HSE06 + SOC predicts that Si0.125Ge0.875/Si0.75Ge0.15625Sn0.09375 on Si0.5Ge0.5(001) has a CBM of Si0.75Ge0.15625Sn0.09375 relative to Si0.125Ge0.875 of -0.309 eV, a VBM of Si0.125Ge0.875 relative to Si0.75Ge0.15625Sn0.09375 of 0.371 eV, a calculated band gap Eg of Si0.125Ge0.875 of 0.777 eV and a calculated band gap Eg of Si0.75Ge0.15625Sn0.09375 of 0.839 eV.
r²SCAN+rVV10 predicts that a RuAl(110)/Sr-terminated SrHfO3(010) stack (remark: this method failed a lab check: a work of adhesion's change between two substrates) has an ideal work of separation (W_sep) of 1.00 J/m2, an adhesion work (no more than twice the surface energy of the metal) of 1.00 J/m2 and a contact angle of 129 °.
r²SCAN gives RuAl on top of 3C-SiC(110) an interface energy of 1.82 J/m2.
r²SCAN predicts that amorphous HfO2 with a crystalline Mo3HfC4 metal gate, interfacial oxygen 7 nm⁻² (remark: a learned potential made the glass; this method failed its lab check) has an effective work function of 4.282 eV.
r²SCAN+rVV10 predicts that CuAu(101) on Ta2C(01−12) (anti-CdI2 structure) has an ideal work of separation (W_sep) of 3.40 J/m2, an adhesion work (no more than twice the surface energy of the metal) of 2.81 J/m2, a contact angle of 0 ° and a separation between the metal and substrate slabs of 1.81 angstrom.
r²SCAN+rVV10 gives a film of V2AlC(0001) on Si2CN4(100) a shortest distance across the interface of 2.09 angstrom and an interface dipole Δ of 0.49 eV.
r²SCAN+rVV10 predicts that a two-layer InBr3 slab (remark: this method failed a lab check: normal stiffness) has a normal stiffness of 37.9 GPa/nm.
r²SCAN with HSE06 band edges gives ZrW2 on top of AlN(0001) (remark: this method failed its lab check) an Ec − EF at the interface of 3.11 eV and an EF − Ev at the interface of 2.50 eV.
dielectric-dependent PBE0 gives the amorphous Zn0.9Hf0.1O1.1/GaN interface (remark: a learned potential made the glass) a calculated electronic band gap of the insulating layer of 3.379 eV.
r²SCAN+rVV10 gives a film of Pt(100) on SrMoO4(001) (remark: this method failed a lab check: work of separation) a separation work of 0.85 J/m2.
r²SCAN gives MoNi3 on top of AlGaAs2(110) an interface energy of 0.85 J/m2.
r²SCAN+rVV10 predicts that Pnma NaMgF3(101) on Ia-3 Lu2O3(100) has a separation work of 1.36 J/m2, a shortest distance across the interface of 2.00 angstrom and an interface dipole Δ of 0.24 eV.
r²SCAN+rVV10 gives monolayer α-In2Se3 (tetrahedral In down) on Ru(0001) (remark: the sheet didn't stay whole) an unrelaxed work of separation W_sep of 2.362 J/m2, a sheet-to-surface distance of 2.237 angstrom, a work function Φ of the contact of 5.170 eV and a vacuum level shift on adding the 2D layer of 0.136 eV.
r²SCAN+rVV10 gives a film of TiAl3(001) on Bi2TeO6(010) a shortest distance across the interface of 1.76 angstrom and an interface dipole Δ of -1.77 eV.
r²SCAN+rVV10 gives a Zn(0001)/LiNbO3(11−20) stack (remark: this method failed a lab check: a work of adhesion's change between two substrates) an ideal work of separation (W_sep) of 0.51 J/m2, an adhesion work (no more than twice the surface energy of the metal) of 0.51 J/m2 and a contact angle of 97 °.
r²SCAN+rVV10 gives Pm-3m VRh3(100) on F-43m InP(100) a shortest distance across the interface of 2.33 angstrom.
r²SCAN predicts that PdSi on Si(111), with segregated La has an interface energy of 0.15 J/m2.
r²SCAN+rVV10 predicts that Cu3Au(111) on Sr-ended SrHfO3(010) (orthorhombic perovskite structure) has a separation between the metal and substrate slabs of 2.43 angstrom.
r²SCAN with HSE06 band edges gives amorphous ZrO2 with a crystalline Ti3MoN4 metal gate, interfacial oxygen 7 nm⁻² (remark: a learned potential made the glass; doubtful) an EF − Ev at the interface of 2.748 eV.
r²SCAN+rVV10 gives P63/mmc Ti2AlN(0001) on Pm-3m Ba3SnO(111) a separation work of 2.42 J/m2, a shortest distance across the interface of 2.09 angstrom and a ΔΦ (Ti2AlN relative to Ba3SnO) of 2.28 eV.
HSE06 + SOC gives GaAs0.9375P0.0625/Al0.5625Ga0.4375As on GaAs(001) a CBM of Al0.5625Ga0.4375As relative to GaAs0.9375P0.0625 of 0.296 eV, a VBM of GaAs0.9375P0.0625 relative to Al0.5625Ga0.4375As of 0.306 eV, a calculated band gap Eg of GaAs0.9375P0.0625 of 1.354 eV and a calculated band gap Eg of Al0.5625Ga0.4375As of 1.956 eV.
r²SCAN+rVV10 with HSE06 band edges gives a BeTe(110)/SiGe(110) stack (remark: not checked against measurements) a VBM of BeTe relative to SiGe of -0.80 eV and a CBM of BeTe relative to SiGe of 0.58 eV.
r²SCAN+rVV10 gives a film of NbPd3(001) on cubic CdSe(100) (remark: this method failed a lab check: work of separation) a separation work of 2.31 J/m2.
r²SCAN+rVV10 gives monolayer α-In2Se3 (octahedral In down) on Pt(100) (remark: the sheet didn't stay whole) an unrelaxed work of separation W_sep of 2.906 J/m2, a sheet-to-surface distance of 2.039 angstrom, a work function Φ of the contact of 5.801 eV and a vacuum level shift on adding the 2D layer of -0.751 eV.